Calculated properties

Calculations on La4SiAs2Se (space group No. 10) with r2SCAN+rVV10 yield a mean energy of the filled arsenic 4s states measured from the Fermi level of -9.91 eV, a 4p-projected electron count per As site in the occupied bands of 3.8, a mean energy of the filled arsenic 4p states measured from the Fermi level of -1.96 eV, a 4p-projected electron count per Se site in the occupied bands of 4.6 and a mean energy of the filled selenium 4p states measured from the Fermi level of -3.57 eV.

Calculations on Ba3Sr4In (space group P4/mmm) with r²SCAN yield a C11 of 27.2 GPa, a C12 of 1.9 GPa, a C13 of 6.9 GPa, a C33 of 29.6 GPa, a C44 of 9.5 GPa and a C66 of 4.3 GPa.

With r²SCAN, we obtain for the Ba-Mg-Pt compound Ba2MgPt2 (space group No. 71) a CIE 1976 lightness of 71, a CIELAB red-green coordinate a* of 6, a color parameter b* of 3 and a C* of 7.

Calculations on barium ruthenium silver phosphide (BaRuAgP) (space group No. 129) with r²SCAN yield a wavelength of the dip in R(λ) of 460 nm and a minimum reflectance of the dip of 33 %.

Calculations on strontium aluminum vanadium oxide (Sr2AlVO6) (space group No. 225) with r²SCAN yield an electron effective mass mn* (density of states) of 4.7 m_e, a NC (300 K) of 2.6e+20 cm⁻³, an energy difference between the first and second conduction bands of 0.16 eV, a valence-band hole effective mass of 1.8 m_e, a hole DOS effective mass of 4.9 m_e and an effective DOS Nv (T = 300 K) of 2.7e+20 cm⁻³.

Calculations on niobium vanadium gold carbide (Nb2V4Au3C3) (space group No. 15) with r²SCAN yield a Nb-4d N(EF) per eV per Nb atom of 0.90, a V-3d N(EF) per eV per V atom of 1.24, an Au-5d N(EF) per eV per Au atom of 0.19 and a C-2p N(EF) per eV per C atom of 0.077.

Calculations on calcium hafnium nitride (CaHf3N4) (space group No. 194) with r²SCAN yield an electronic DOS at the Fermi energy of 0.19 per eV per atom.

With r²SCAN, we obtain for YCuAsO (space group No. 129) a C_abs/V of a small sphere in water (400–700 nm) of 5.9 μm²/μm³ and a C_abs/V of a small sphere in water (700–1350 nm) of 22 μm²/μm³.

Calculations on lithium lead iridium oxide (LiPb2IrO6) (space group No. 146) with r²SCAN yield an E_f of -1.19 eV atom⁻¹.

With r2SCAN + spin-orbit coupling, we obtain for lead copper scandium sulfide (PbCuScS3) (space group No. 63) a SOC-induced valence-band spin splitting of 0.00 meV, a valence-band linear Rashba/Dresselhaus spin-splitting coefficient of 0.00 eV Å, a conduction-band spin splitting of 0.00 meV and a conduction-band spin-splitting coefficient α of 0.00 eV Å.

With r²SCAN, we obtain for calcium yttrium zirconium nitride (CaY3Zr2N6) (space group No. 12) a C_abs/V of a small sphere in water (400–700 nm) of 6.2 μm²/μm³ and a C_abs/V of a small sphere in water (700–1350 nm) of 21 μm²/μm³.

With r²SCAN, we obtain for Hf3Ru2Au (space group P4/mmm) a wavelength of the dip in R(λ) of 430 nm and a minimum reflectance of the dip of 39 %.

With r²SCAN, we obtain for calcium zinc germanide (Ca2Zn3Ge) (space group No. 69) an imaginary part of the interband dielectric function at 3 eV of 9.5 and an imaginary part of the interband dielectric function at 5 eV of 5.4.

With r²SCAN, we obtain for CaSiN2 (space group No. 122) an effective mass of electrons of 1.70 m_e.

Calculations on the Sr-Ca-Ni compound SrCa3Ni (space group No. 31) with r2SCAN+rVV10 yield a calculated E_gap of 0.00 eV.

With r²SCAN, we obtain for Mg5Pd2Sn2 (space group Cmce) a CIE 1976 lightness of 87, a CIELAB red-green coordinate a* of 2, a color parameter b* of 1 and a C* of 2.

Calculations on Mg6In2Ga (space group C2/m) with r²SCAN yield a CIE 1976 lightness of 94, a CIELAB red-green coordinate a* of 0.00, a color parameter b* of -1 and a C* of 1.

With r2SCAN+rVV10, we obtain for SnAsSe4 (space group No. 12) an imaginary part of the interband dielectric function at 3 eV of 11 and an imaginary part of the interband dielectric function at 5 eV of 9.7.

With r2SCAN+U shifted to the HSE06 gap, we obtain for MgFeVO4 (space group P41) a calculated offset of the absorption onset above the band gap of 0.10 eV, an energy at which direct absorption first reaches 10 per micrometre of 2.23 eV, an α at 589 nm (direct transitions only) of 1.7 per μm and an ideal solar conversion efficiency of a 0.5 micron thick PV cell without phonon-assisted absorption of 20.1 %.

Calculations on gallium aluminum vanadium oxide (GaAlV2O6) (space group No. 146) with r2SCAN+U yield an effective mass of electrons of 6.70 m_e.

With r²SCAN, we obtain for Y2NiAu3 (space group Pmm2) an Y-4d N(EF) per eV per Y atom of 0.85, a Ni-3d N(EF) per eV per Ni atom of 0.68 and an Au-5d N(EF) per eV per Au atom of 0.074.

Calculations on the V-Cr-Al compound V2Cr2Al (space group No. 166) with r²SCAN yield a 3d-projected electron count per V site in the occupied bands of 3.9, a mean energy of the filled vanadium 3d states measured from the Fermi level of -1.23 eV, a 3d-projected electron count per Cr site in the occupied bands of 5.2, a mean energy of the filled chromium 3d states measured from the Fermi level of -1.57 eV, a 3p-projected electron count per Al site in the occupied bands of 2.6 and a mean energy of the filled aluminum 3p states measured from the Fermi level of -2.59 eV.

Calculations on the Ca-Mg-Ni-In compound CaMgNi2In4 (space group No. 38) with r²SCAN yield a wavelength of the dip in R(λ) of 640 nm and a minimum reflectance of the dip of 52 %.

With r²SCAN, we obtain for the Mg-Hf-Co compound MgHf5Co6 (space group No. 71) a worst-axis ρ0λ of 29.4 ×10⁻¹⁶ Ω m² and a spin polarisation of the current of 71 %.

Calculations on RbIn(SeO4)2 (space group No. 148) with r²SCAN yield a valence-band separation Ev1 − Ev2 of 0.00 eV.

With r2SCAN+rVV10, we obtain for TiP2S6 (space group No. 43) an average volume of titanium atoms by Bader partitioning of 9.0 Å^3, an average volume of phosphorus atoms by Bader partitioning of 10.7 Å^3 and an average volume of sulfur atoms by Bader partitioning of 31.8 Å^3.

Calculations on Cs2MnCl4F2 (space group No. 139) with r2SCAN+U+rVV10 shifted to the HSE06 gap yield a calculated offset of the absorption onset above the band gap of 0.17 eV, an energy at which direct absorption first reaches 10 per micrometre of 2.73 eV, an α at 589 nm (direct transitions only) of 0.00 per μm and an ideal solar conversion efficiency of a 0.5 micron thick PV cell without phonon-assisted absorption of 14.9 %.

Calculations on the Ba-Mg-Au-Al compound BaMg2Au4Al (space group No. 166) with r²SCAN yield an average volume of barium atoms by Bader partitioning of 28.8 Å^3, an average volume of magnesium atoms by Bader partitioning of 6.4 Å^3, an average volume of gold atoms by Bader partitioning of 31.4 Å^3 and an average volume of aluminum atoms by Bader partitioning of 7.6 Å^3.

Calculations on sodium calcium rhodium chloride (NaCaRhCl6) (space group No. 163) with r2SCAN+rVV10 shifted to the HSE06 gap yield an energy at which direct absorption first reaches 1 per micrometre of 3.57 eV, a calculated offset of the absorption onset above the band gap of 0.06 eV, an energy at which direct absorption first reaches 10 per micrometre of 3.73 eV, an α at 589 nm (direct transitions only) of 0.00 per μm and an ideal solar conversion efficiency of a 0.5 micron thick PV cell without phonon-assisted absorption of 1.0 %.

Calculations on mercury manganese bromide (HgMnBr5) (space group No. 2) with r2SCAN+U+rVV10 yield a magnetic polarization J of 0.23 T.

Calculations on MnV2Se4S2 (space group No. 160) with r2SCAN+rVV10 yield a V/N of 19.8 Å3/atom.

Calculations on monoclinic AlNbO4 (space group No. 12) with r²SCAN yield a rigidity modulus of 66.6 GPa, a Young's modulus (Y) of 178 GPa, a Poisson ratio (ν) of 0.33, a calculated density of 4.31 g/cc, a bulk modulus of elasticity of 179 GPa and a universal anisotropy factor AU of 0.22.